DFT results

gas-phase dissociation Ge2 → Ge + Ge, parent molecule: digermanium by B2GP-PLYP-D3(BJ)//ωB97X-D3(BJ) (remark: not checked against measurements; an atom's spin-orbit lowering may be too small) → bond dissociation energy (BDE) at 0 K 2.81 eV
reaction OsOCl<sub>3</sub>(g) → OsOCl<sub>2</sub>(g) + Cl(g) by CCSD(T)//ωB97X-D3(BJ) (remark: not checked against measurements; some of this molecule's thresholds have a large triples correction) → bond dissociation energy (BDE) at 0 K 2.40 eV
the gas-phase dissociation SiHFClBr → SiHFBr + Cl by B2GP-PLYP-D3(BJ)//ωB97X-D3(BJ) (remark: not checked against measurements) → bond dissociation energy (BDE) at 0 K 4.74 eV
gas-phase dissociation c-C3H6 → C3H5 (SMILES [CH]1CC1) + H, parent molecule: cyclopropane by r²SCAN-D4//ωB97X-D3(BJ) (remark: not checked against measurements) → bond dissociation energy (BDE) at 0 K 4.36 eV